Calculated properties

According to DFT-r2SCAN, rhombohedral SiBPN4 in No. 146 has a G-modulus of 94.6 GPa, a Young's modulus of elasticity of 248 GPa, a ν of 0.31, a calculated density of 2.55 g cm⁻³, a bulk modulus of 221 GPa and a universal anisotropic index of 3.1.

According to DFT-r2SCAN, Cr2CoC in Pnma has a G-modulus of 119 GPa, a Young's modulus of elasticity of 291 GPa, a ν of 0.22, a calculated density of 7.26 g cm⁻³, a bulk modulus of 174 GPa and a universal anisotropic index of 0.39.

According to DFT-r2SCAN, cubic Sc12Ni6Pt in No. 204 has a G-modulus of 22.8 GPa, a Young's modulus of elasticity of 63.0 GPa, a ν of 0.38, a calculated density of 5.13 g cm⁻³, a bulk modulus of 88.3 GPa and a universal anisotropic index of 0.00.

At the r2SCAN+rVV10 level, Mg3HgSe4 in P-43m shows a G-modulus of 15.8 GPa, a Young's modulus of elasticity of 43.0 GPa, a ν of 0.36, a calculated density of 4.58 g cm⁻³, a bulk modulus of 51.1 GPa and a universal anisotropic index of 1.3.